HgCd4O5 (space group I4/m) by r2SCAN (remark: 99% if the elements aren't told apart) => surface area fraction of the dominant form on the equilibrium crystal shape 67 %
Fe2O3 (space group Cmc21), (110) surface by r2SCAN => surface formation energy 0.89 J m-2 [expt.: Fe2O3 (R-3c): mean surface energy 1.35 J/m² (300 K)]
KMn2FeO6 (space group C2/m) by r2SCAN+U (remark: the magnetic order is undecided) => net spin moment 0.10 μB/atom
cubic Ga₇Ir₈Mg (space group Pm3̄m, #221) by r2SCAN => net spin moment 0.00 μB/atom
Pd3Al5 (space group R-3m) by r2SCAN => formation energy from the elements -0.72 eV/atom
trigonal Al₂FeOs₂Ti(011̄2) (space group P3̄m1, #164) by r2SCAN => electron work function 4.83 eV
B20 FeGe by r2SCAN => formation energy from the elements 0.11 eV/atom
orthorhombic GaPt (space group Pnma, #62) by r2SCAN => net spin moment 0.00 μB/atom
monoclinic Ge₃Pd₅(313̄) (space group C2/c, #15) by r2SCAN => electron work function 4.79 eV
tetragonal GaIr₈Si₃Zn₄ (space group I4/mmm, #139) by r2SCAN => computed band gap 0.00 eV
monoclinic S₈V₅(100) (space group C2/m, #12) by PET-MAD, on structures that it relaxed and DFT didn't (remark: on the first side of (100), O next to V, H to S) => H₂O dissociation barrier starting from the gas-phase molecule, with energies and relaxed structures from a machine-learned interatomic potential 0.67 eV, MLIP activation barrier Ea for dissociation of adsorbed H₂O at MLIP-optimized geometries 1.20 eV, MLIP transition-state energy for H₂O dissociation on MLIP-relaxed structures 0.67 eV, E_ads(dissociated H₂O, adjacent fragments, MLIP//MLIP) 0.30 eV
monoclinic O₆Tl₂W(311) (space group P2₁/c, #14) by r2SCAN (remark: perhaps lowered by a distortion) => surface formation energy 0.73 J m-2
monoclinic GaIr₂ (space group P2/m, #10) by r2SCAN => bulk modulus B0 275 GPa
orthorhombic BaHfN₅Ti₃ (space group Cmcm, #63) by r2SCAN => bulk modulus B0 155 GPa
orthorhombic C₂Ce₂Ta (space group Immm, #71) by r2SCAN => mean atomic volume 16.9 Å3/atom
orthorhombic Ge₅La₂Ru₃ (space group Ibam, #72) by r2SCAN => mean atomic volume 18.7 Å3/atom
orthorhombic Al₈Lu₃Tm (space group Pmmm, #47) by r2SCAN => mean atomic volume 19.6 Å3/atom
rhombohedral N₁₆O₉WZr₁₅ (space group R3, #146) by PBEsol => mean atomic volume 12.5 Å3/atom
cubic CoGeLa(110) (space group P2₁3, #198), treated as non-magnetic by r2SCAN => surface formation energy 1.18 J m-2
tetragonal KMgSn (space group P4/nmm, #129), treated as non-magnetic by r2SCAN+rVV10 => density ρ 3.09 g/cm3, energy of cohesion 2.32 eV/atom, total density of states (TDOS) at EF 0.626 per eV per atom
Ti2O3S (space group P4/nmm) by r2SCAN+rVV10 => mean atomic volume 11.4 Å3/atom
orthorhombic Ag₈Cs₂Na₂O₂₀Rb₃V₅ (space group I222, #23) by r2SCAN+rVV10 => density ρ 5.26 g/cm3, decomposition energy ΔEd (compound minus competing phases) 26 meV atom⁻¹, energy of cohesion 4.62 eV/atom
monoclinic BiK₂Te₄Y (space group P2/m, #10), H interstitial by r2SCAN+rVV10 => interstitial hydrogen binding energy -1.57 eV, relaxation volume of one H interstitial 15.2 Å^3, H-induced change in net cell magnetic moment (one atom added) 1 μB
Ir2Ga2Sn (space group P63/mmc) by r2SCAN => density ρ 11.95 g/cm3, energy of cohesion 4.93 eV/atom, total density of states (TDOS) at EF 0.391 per eV per atom